{"formula": "amorphous SiO2 surface at a coverage of 4.1 OH per nm²", "case": "O atom (in C4H8O; bonded to C, and to Si of the surface; accepting an H bond from O) of reacted butanal (inserted into a surface Si-O bond), coverage 0.69 × 10¹⁴ cm⁻²", "xc": "r2SCAN on r2SCAN+rVV10 geometries", "remark": "one small patch, and a learned potential made the glass; the surface is metastable, as it has a lower form; other products may be lower", "ground-state q_Bader(O) [e]": -1.39, "Bader charge of O with the core hole (hole charge included) [e]": -0.79, "ΔN_Bader of the adsorbate (core-hole state minus ground state, overestimates charge transfer)": 0.27}